Crystal; Space group; Case; Functional; Remark; Result
wurtzite GaN; P6_3mc, No. 186; Rh_{Ga}, charge +2; HSE06 (partly with r2SCAN force constants) + T-matrix; "not checked against measurements; the defect's scattering is probably a little low; a weak resonance can come from the cell's size; from a small supercell, whose images affect the defect strongly"; resonant phonon-scattering frequency 3.6 THz
an isolated pair of neutral Li and Kr atoms; -; lowest electronic state found, relative to the separate atoms; scalar-relativistic LDA; not checked against measurements; "interaction energy (1.4 Å apart) 7.409 eV; interaction energy (1.5 Å apart) 4.983 eV; interaction energy (1.6 Å apart) 3.325 eV; interaction energy (1.8 Å apart) 1.450 eV; interaction energy (2 Å apart) 0.616 eV; interaction energy (2.2 Å apart) 0.256 eV"
amorphous InZnO_x (In/Zn = 1/1); -; "O atom (bonded to 3 In and 1 Zn; 3.91 Å from the defect) at interstitial H (charge +1; as a hydroxyl; nearest metals Zn at 2.4 Å, In at 2.5 Å, Zn at 2.6 Å, In at 2.7 Å and Zn at 2.7 Å)"; r2SCAN meta-GGA; "not checked against measurements; a learned potential made the glass; includes a lasting rearrangement of the glass; without the cell's charged background, about 0.2 eV higher per unit of positive charge; with the core hole its sign may differ"; "initial-state O 1s binding-energy shift (relative to its element's mean in the defect-free film) 0.53 eV; initial-state O 1s binding-energy shift (relative to the same atom without the defect) -0.01 eV"
TaHI4(a) → TaI4(a) + H(a) on the Al-terminated (110) face of Al3Ta; -; -; harmonic transition-state theory on RPBE//rev-vdW-DF2; -; "log10 of the forward rate constant in s⁻¹ (200 °C) 7.6; log10 of the forward rate constant in s⁻¹ (300 °C) 8.5; log10 of the forward rate constant in s⁻¹ (400 °C) 9.1; log10 of the backward rate constant in s⁻¹ (300 °C, per site at unit coverages) 9.4"
gaseous B(OEt)2; -; name: diethoxoboron; ωB97M-V without VV10//ωB97X-D3(BJ); -; dipole moment 2.03 D
β-Si3N4(0001) with 6.0 Cl and 6.0 NH per nm²; -; -; HSE06//r2SCAN+rVV10; a thin slab's edges, which may be those of its other face; valence band maximum relative to the vacuum level -7.08 eV
monoclinic (P21/c) HfO2 with Co on 3.12% of the cation sites and compensating vacancies on 1.56% of the O sites; -; stress-free, one quasi-random Hf31CoO63 cell; HSE06 hybrid DFT; not checked against measurements; mean optical permittivity 4.24
aqueous [CrO2Cl2(H2O)2]; -; distorted octahedral, singlet; ωB97M-V/SMD//B3LYP-D4 with no outer waters; -; "intrinsic atomic orbital charge on Cr 1.25 e; mean intrinsic atomic orbital charge per Cl ligand -0.43 e; mean intrinsic atomic orbital charge per oxo ligand -0.30 e; mean intrinsic atomic orbital charge per water ligand 0.11 e; intrinsic atomic orbital charge on the most positive H 0.426 e"
antipolar orthorhombic (Pbca) HfO2 with Y on 3.12% of the cation sites, Sc on 3.12% of the cation sites and compensating vacancies on 1.56% of the O sites; -; stress-free, one quasi-random Hf30YScO63 cell; DFT (PBEsol); not checked against measurements; energy relative to the polar Pca21 phase -12.4 meV per formula unit
clean (-111) surface of monoclinic HfO2; -; ordered monolayer of the thiol C12H26S (R-SH → RS* + H*, R = dodecyl, H* on a surface anion), 2.29 molecules per nm², 1 per cell; r2SCAN+rVV10 on rev-vdW-DF2 geometries; "this kind of calculation missed its lab check; such changes were mostly too negative"; change in work function on coating (the step in the vacuum level, with no band bending) -0.81 eV
amorphous InGaZnO_x (In/Ga/Zn molar ratio 3/1/2); -; "O atom (neighbours Zn at 1.99 Å (which has 4 O), In at 2.14 Å (5 O), In at 2.30 Å (5 O), In at 2.39 Å (4 O); 2.97 Å from the defect) at an O vacancy (charge 0; the missing O was bonded to 3 In and 1 Zn; nearest metals Zn at 1.5 Å, In at 2.0 Å, In at 2.4 Å, In at 2.7 Å and In at 3.4 Å)"; r2SCAN meta-GGA; "not checked against measurements; a learned potential made the glass; includes a lasting rearrangement of the glass; with the core hole its sign may differ"; "initial-state O 1s binding-energy shift (relative to its element's mean in the defect-free film) -0.14 eV; initial-state O 1s binding-energy shift (relative to the same atom without the defect) 0.42 eV"
ZrCl4 on clean amorphous InGaZnO4; -; coverage 0.86 per nm², intact; HSE06-D3//r2SCAN+rVV10; "not checked against measurements; one small patch, and a learned potential made the glass"; adsorption energy (negative if bound) -3.85 eV
gas-phase dissociative ionization e⁻ + AlH(NMe2) → AlH + NMe2⁺ + 2 e⁻; -; -; ωB97M-V//ωB97X-D3(BJ); "not checked against measurements; a ground state's spin is unsure; the ion is taken intact, though it has a lower isomer"; thermochemical threshold energy at 0 K 11.12 eV
splitting of Si(CH3)(OH)2–OSi(OH)3 (a cluster mimicking low-k organosilica) at the Si–O bond by HF and H3O⁺ acting together in water; -; 3 further explicit waters, etchant at 1 mol/L, its parts already together, associative path; LC-ωPBE-D3(BJ)/SMD//B3LYP-D4; "this method missed its lab check; in ωB97M-V/SMD it lies below a neighboring minimum, so is no barrier from that side"; Gibbs energy of the third transition state relative to the separated reactants (H transfer, 25 °C) 43.0 kJ/mol
gas-phase reaction MoOF4 + cyclo[CH2SiH2CH2SiH2] → MoO(CH2SiH2CH2SiH2F)F3; -; "second reactant: a molecular model of a carbosilane ring of two Si; surface modeled: a low-k organosilicate"; PBE0-D3(BJ)//ωB97X-D3(BJ) (ωB97X-V for some structures); not checked against measurements; activation enthalpy at 298 K (from separated reactants, singlet path) 87.5 kJ/mol
two-atom system of uncharged Ne and Si in free space; -; lowest electronic state found, head-on collision, by centre-of-mass energy; scalar-relativistic Hartree-Fock; not checked against measurements; "distance of closest approach (at 1000 eV) 0.342 Å; distance of closest approach (at 3000 eV) 0.2089 Å"
gaseous Zr(SH); -; name: (sulfanyl)zirconium; binary-encounter-Bethe (BEB) theory on Hartree-Fock orbitals with an ωB97M-V threshold; "not checked against measurements; Hartree-Fock's electronic state may differ from DFT's; a ground state's spin is unsure"; "total electron-impact ionization cross section at 50 eV 10.8 Å²; total electron-impact ionization cross section at 70 eV 10.6 Å²; total electron-impact ionization cross section at 100 eV 9.66 Å²; total electron-impact ionization cross section at 200 eV 7.10 Å²; total electron-impact ionization cross section at 500 eV 3.95 Å²; total electron-impact ionization cross section at 1000 eV 2.35 Å²"
clean Ru(0001); -; ordered monolayer of the phosphonic acid C2H7O3P (R-PO(OH)2 → RPO3H* + ½ H2, R = ethyl); rev-vdW-DF2; "not checked against measurements; a small difference, which magnifies errors"; "reaction energy per added molecule (on going from 3.17 to 3.97 per nm², negative if favourable) -2.2 eV; reaction energy per added molecule (on going from 3.97 to 4.54 per nm², negative if favourable) -2.6 eV"
gas-phase ion-pair dissociation e⁻ + AlH3(AsH3) → AlH2(AsH3)⁺ + H⁻ + e⁻; -; -; CCSD(T)//ωB97X-D3(BJ); not checked against measurements; thermochemical threshold energy at 0 K 8.79 eV
CuAl; C2/m, No. 12; V_{Al}, the 2d Al site, cell with β = 125°; PBEsol + dilute-defect thermodynamics; not checked against measurements; effective formation energy at low temperature (stoichiometric crystal) 1.06 eV
hydroxylated anatase TiO2(001) slab with 4.7 terminally bound OH per nm² of surface; -; "Ti atom (in Cl3Ti; bonded to 3 Cl, and to 2 O of the surface) of the adsorbed product of the step O-H* + TiCl4 → O-TiCl3* + HCl, coverage 0.78 per nm²"; r2SCAN ΔSCF on r2SCAN+rVV10 geometries; "not checked against measurements; the real surface's full reconstruction is left out; the product may have lower forms; less sure, as electrons probably drifted into a level that the hole pulls down; less sure for a transition metal in a compound"; "core-level Ti 2p3/2 binding-energy shift (relative to Ti bonded to 4 Cl in gaseous TiCl4) -1.58 eV; final-state (screening) part of the Ti 2p3/2 shift (relative to Ti bonded to 4 Cl in gaseous TiCl4) -1.24 eV"
zincblende InP; -; P_{i}, charge 0, spin 1/2, about Cs symmetry, nucleus: In with 4 P at 2.45 to 2.60 Å, 2.45 Å from the atom with the most spin; PBEsol on HSE06 geometries; the isotropic part lacks core polarization; "isotropic ¹¹⁵In hyperfine coupling a -76.1 MHz; axial ¹¹⁵In hyperfine coupling b (A∥ = a + 2b) -3.65 MHz"
clean W(110); -; "reaction C4H10N* → C4H9* + HN* at a full inhibitor layer of butylamine (bound by BuNH2 → C4H10N* + ½ H2; 6.1 per nm²), 1.48 nm² cell"; transition-state theory on optB88-vdW//r2SCAN+rVV10; "r2SCAN+rVV10 missed its lab check on layers' densities and losses; with estimated vibrations"; log10 of the rate constant of the forward reaction in s⁻¹ (250 °C) 0.9
gaseous BMe2(StBu)⁻; -; doublet, anion of: (tert-butanethiolato)dimethylborane; ωB97X-D3(BJ); the ion is at best metastable; "Hirshfeld charge on the B atom -0.09 e; Hirshfeld charge on each methyl ligand -0.25 e; Hirshfeld charge on the tert-butanethiolato ligand -0.41 e; Hirshfeld spin population on the B atom 0.52; Hirshfeld spin population on each methyl ligand 0.11; Hirshfeld spin population on the tert-butanethiolato ligand 0.26"